Computed values

Zr(NMe2)4 adsorbed on α-cristobalite SiO2(101) with 4.9 single silanols per nm² (intact molecule, surface coverage 0.61 nm^-2) was studied in r2SCAN+rVV10 (remark: at best metastable, as a reacted form is lower in r2SCAN+rVV10), where its shortest Zr(adsorbate)-H(surface) bond length equals 2.71 Å, its minimum H-bond length, surface O-H···N (H···acceptor distance) equals 1.69 Å, its maximum adsorption-induced Zr–N bond length change equals 0.058 Å and its maximum adsorption-induced C–N bond length change equals 0.018 Å.